Simulation summary

Formula	Symmetry	System	Method	Ionisation energy [eV]
AcPtI	-	two-dimensional crystal	r²SCAN	4.96
orthorhombic Ga₂AsSb	Pmn2₁, orthorhombic	(110) facet, t_film = 8.1 Å	PBEsol	4.74